ωB97M-V/C-PCM//B3LYP-D4 gives the aqueous cleavage of the Ge-Cl bond of Ge(OH)3-Cl by HF with H3O⁺ (with 3 extra water molecules treated explicitly, 1 mol L⁻¹ preassembled etchant, via an associative pathway) (remark: this method missed its lab check) a ΔG‡(25 °C, largest rise from reactants or any earlier minimum) of 61.9 kJ/mol and a log10 of the Eyring rate constant per bond (s⁻¹) at 25 °C and 1 M preassociated etchant of 2.0.